We ran rev-vdW-DF2 on an ordered monolayer of the carboxylic acid C9H18O2 (R-COOH → RCOO* + ½ H2, R = octyl) on Mo(110) (clean surface) (3.58 × 10¹⁴ molecules/cm², 1 per cell) (remark: not checked against measurements) and found that its work function of the surface without the monolayer is 4.86 eV. When HBr adsorbed on bare MgO(100) (coverage 0.71 per nm², intact) is calculated with HSE06-D3//r²SCAN+rVV10 (remark: not checked against measurements; at best metastable, as a reacted form is lower in r2SCAN+rVV10), the adsorption energy (negative if bound) is -0.36 eV. We ran r²SCAN+rVV10 on a gain peak (mostly the Sb-H stretch of SbH2 bonded to Si; the higher in wavenumber of 2 such) in the infrared difference spectrum (after less before, reacting groups only, field normal to the surface, 20 cm-1 line width) of the step SbH3(g) → SbH2* + H* (at the two atoms of one dimer (bare Si and bare Si)) on clean Si(001)-(2×1) surface (cell covering 2.4 square nanometres) (remark: the product may have lower forms) and found that its harmonic vibrational wavenumber ν̃ is 1914 cm-1. We ran LAK + Boltzmann transport with a constant mean free path on Li₂PdSb in F4̄3m (r2SCAN-relaxed structure) (remark: not checked against measurements) and found that its transverse Lorentz-force magnetoresistance Δρ/ρ (mean over three axes, B × MFP = 100 T nm) is 0.51 %, its transverse Lorentz-force magnetoresistance Δρ/ρ (mean over three axes, B × MFP = 1000 T nm) is 18 %, its relative resistivity change from orbital motion in a longitudinal magnetic field, averaged over three axes at Bℓ = 100 T nm is 0.45 % and its relative resistivity change from orbital motion in a longitudinal magnetic field, averaged over three axes at Bℓ = 1000 T nm is 16 %. When a C atom (bonded to H, 2 C and Ti; one of 10 alike) of gaseous dichlorobis(cyclopentadienyl)titanium (TiCp2Cl2) (one molecule in free space) is calculated with HSE06 ΔSCF on r²SCAN+rVV10 geometries, the E_B(C 1s) (E_vac = 0, calibrated to one experimental line) is 290.61 eV and the C 1s binding energy shift relative to C bonded to 4 H in gas-phase CH₄ is -0.23 eV. When a slab model of the orthorhombic Pca21 Hf₀.₅Zr₀.₅O₂ (001) surface (free-standing, 6 cation layers) (polar c axis, alternating Hf and Zr planes, 1 H₂O adsorbed on each surface per 26 Å² cell, surfaces labeled by the as-cut polarization) is calculated with PBEsol on r²SCAN+rVV10 geometries (remark: the same calculation in r2SCAN+rVV10 missed its lab check; the film left that phase as it relaxed, and what it became depends on the search; rough, as the bare film leaves this phase), the reaction energy per H₂O taken up by the bare film (negative if exothermic) is -1.757 eV. When substitutional N on the O site in amorphous Ga-Zn-O (Ga:Zn = 2:1) (O site originally coordinated by two Ga at 1.85 and 1.92 Å and two Zn at 2.20 and 2.24 Å) is calculated with DFT-HSE06 (remark: a learned potential made the glass; not checked against measurements, and a related check on crystals missed; the RPA puts such levels lower in energy; one site in one model; may include the glass's own relaxation), the (+1/−1) transition level below the conduction band is 1.47 eV. When Ta on C's site in 4H-SiC in P63mc (4H polytype, quasi-cubic (k) C site, charge +1, Ta relaxed off the site, no free-carrier scattering, 1e20 defects/cm³) is calculated with r²SCAN + T-matrix and Boltzmann transport (remark: this method missed its lab check on dopants that give free carriers; the defect's scattering is probably a little low), the avg. phonon-defect relaxation rate 1/τ_def (f = 2 THz) is 5.8 ns⁻¹, the avg. phonon-defect relaxation rate 1/τ_def (f = 3 THz) is 170 ns⁻¹, the avg. phonon-defect relaxation rate 1/τ_def (f = 4 THz) is 650 ns⁻¹, the avg. phonon-defect relaxation rate 1/τ_def (f = 6 THz) is 120 ns⁻¹, the avg. phonon-defect relaxation rate 1/τ_def (f = 8 THz) is 230 ns⁻¹ and the avg. phonon-defect relaxation rate 1/τ_def (f = 12 THz) is 170 ns⁻¹. When (2,4-dimethylpentadienyl)(ethylcyclopentadienyl)ruthenium adsorbed on a full inhibitor layer of acetic acid (bound by AcOH + OH* → C2H3O2* + H2O; 3.4 per nm²) on amorphous SiO₂ with 4.1 OH/nm² (cell footprint 1.45 nm²) is calculated with r²SCAN+rVV10 (remark: not checked against measurements; crowded by its periodic images; one patch of a glass that a learned potential made; the slab has a lower form), the adsorption energy for molecular (undissociated) adsorption, negative if favourable is -0.74 eV. We ran vdW-DF2 on SiH₂ adsorbed on TiN(111) with a full monolayer of NH at the next N lattice sites (non-dissociative adsorption, θ = 1.08 nm⁻²) (remark: not checked against measurements; an idealized termination) and found that its adsorption energy (negative if bound) is -2.08 eV. We ran r²SCAN on r²SCAN+rVV10 geometries on a free-standing (001) film of 6 cation layers cut from polar orthorhombic (Pca21) ZrO2 (polar axis c, 1×2 cell, with 2 × (OH⁻ added on the positive face and H⁺ added on the negative face), doped with 2 Al for Zr and 1 O vacancy per 53 Å² cell, dopants in the outermost cation layer at the polarization's positive face) (remark: the same calculation in r2SCAN+rVV10 missed its lab check; includes a lasting rearrangement of the host; the doped film is only metastable with the dopants in the middle) and found that its Al segregation energy with respect to the middle of the slab (negative values favor segregation) is -0.706 eV per Al. We ran RPBE//rev-vdW-DF2 on the splitting of surface-bound Si₃H₈ into adsorbed SiH₃SiH₂SiH₂ and one hydrogen adatom on the silicon-terminated (112) face of tetragonal MoSi₂ precovered with 12.1 oxygen atoms per square nanometer (1.24 nm² of surface per periodic cell) (remark: the surface itself rearranges; the layer has a lower arrangement that the search missed; may include a further rebuilding of the surface; the saddle is mainly another motion than the bond's breaking; the reactant is unbound in this method, so this means little) and found that its activation energy from the adsorbed reactant is 0.91 eV. We ran r²SCAN+rVV10 on a shorted capacitor of tetragonal (P4mm) PbTiO3 (001) between Rh-ended RhAl(001) electrodes (17 cation planes thick, ending in TiO2, CsCl-type RhAl strained to fit the film, abrupt single-domain model, planes counted from the interface that the polarization points away from) (remark: not checked against measurements; the electrode is strained by up to 7.8%) and found that its average Bader charge of the cations in cation plane 1 is 2.22 e, its average Bader charge of the cations in cation plane 2 is 1.44 e, its average Bader charge of the cations in cation plane 3 is 2.30 e, its average Bader charge of the cations in cation plane 4 is 1.43 e, its average Bader charge of the cations in cation plane 5 is 2.30 e and its average Bader charge of the cations in cation plane 6 is 1.43 e. When the aqueous cleavage of the Si-H bond of SiH-H on an edge of a ten-atom cage cut from silicon and capped with H, as on a (100) face (a cluster model of silicon) by HF (plus 3 explicit H2O, etchant conc. 1 M, proceeding associatively) is calculated with r²SCAN-D4/SMD//B3LYP-D4 (remark: this method missed its lab check; in ωB97M-V/SMD it lies below a neighboring minimum, so is no barrier from that side), the G(TS1) − ΣG(isolated reactants) at 25 °C (Si–F bond formation and 2 H transfers) is 69.2 kJ mol⁻¹. When adsorbed C₂H₄ on fluorinated monoclinic-phase HfO₂(001) with a bridging F density of 7.6 nm⁻² (non-dissociative adsorption, θ = 0.95 nm⁻²) is calculated with RPBE-D3//r²SCAN+rVV10 (remark: not checked against measurements; one of several forms of this termination; the surface is metastable, as it has a lower form), the adsorption energy (negative if bound) is -0.49 eV. We ran r²SCAN + Boltzmann transport with a constant relaxation time on Ba₇Al₁₃ in P3̄m1 (r2SCAN-relaxed structure) (remark: this method missed its lab check on Hall coefficients for a constant mean free path; a component's sign depends on the scattering that is assumed; so anisotropic that a polycrystal's value can lie far from the mean) and found that its weak-field ordinary Hall coefficient at 295 K with the magnetic field along the a axis is 6.77 ×10⁻¹⁰ m³/C, its ordinary weak-field Hall coefficient at 295 K with the field along the c axis (negative for electron-like carriers) is -2.31 ×10⁻¹⁰ m³/C and its directional mean of the ordinary Hall coefficient for ω_cτ ≪ 1 at 295 K (R_H < 0 for electrons) is 3.74 ×10⁻¹⁰ m³/C.